DFT results

Compound; Space group; Method; Formation enthalpy [eV atom⁻¹]
Al7 As5 Sb2; #44; GGA-PBEsol; -0.32